Computed values

We ran r2SCAN with HSE06 band edges on an Oᵢ center in tetragonal ordered Cd₀.₂Zn₀.₈O [No. 119] (in the growth that favours it most) (remark: further charges may be stable) and found that its formation energy at the VBM for charge state 0 is 2.45 eV, its formation energy at the VBM for charge state -1 is 4.98 eV and its formation energy at the VBM for charge state -2 is 7.10 eV.
When orthorhombic Ir1 Ni1 O4 [No. 65] is calculated with r2SCAN+U, the total magnetic moment per atom is 0.0 μB per atom.
When the (10-10) surface of Ta7Nb2 [P-3m1] (ending in Ta2Nb over 3 Ta) is calculated with r²SCAN, the specific surface energy is 2.8 J m⁻².
In the lab, NiS2 (Pa-3) shows a band gap of 0.27 eV. When pyrite-type NiS₂ is calculated with r²SCAN, the calculated energy band gap is 0.6 eV.
We ran r2SCAN+rVV10 with HSE06 band edges on Se vacancy in 3R-MoSe2 [R3m] (site 3a at 0 0 0.42) and found that its free-to-bound emission linewidth at 300 K (hole capture in charge state -1) is 0.16 eV.
We ran r²SCAN on wurtz-kesterite Li₂CoSnS₄(010) surface (S termination above LiCoS) and found that its E_CBM − E_SS (lowest unoccupied surface state) is 0.23 eV and its scalar surface stress ½ Tr f (positive if tensile) is 0.2 N/m.
We ran r2SCAN+rVV10 with HSE06 band edges on In on Cd's site in CdSnSbP [Cc] and found that its ε(+1/0) − E_v is 0.58 eV and its E_c − ε(+1/0) is 0.01 eV.
We ran PBE0 on Al on Hf's site next to Al on Hf's site in HfO2 [Pca21] (remark: the host may rearrange around Al_Hf–Al_Hf(0)) and found that its ε(0/-2) − E_v is 2.05 eV.
When orthorhombic As1 Ce1 Rh1(101) surface [No. 62] (As termination above Rh) is calculated with r²SCAN, the calculated E_g,surf is 0.00 eV.
We ran r2SCAN+rVV10 on trigonal O8 Ra1 Re2 [No. 164] and found that its layer thickness between outermost atomic planes is 7.21 Å, its layer strain upon isolation from the bulk is 1.5 %, its repeat distance per layer in the bulk is 4.87 Å and its shortest interlayer contact is 3.05 Å.
When a disordered solid solution of Ta₂Ni₀.₇₅Si₀.₂₅ [No. 140] is calculated with r²SCAN, the volume per atom is 16 A^3/atom.
When orthorhombic Sr2 Te4 Zr1(011) surface [No. 55] (Te termination above Sr, from the bulk band edges) is calculated with HSE, the EA is 3.8 eV.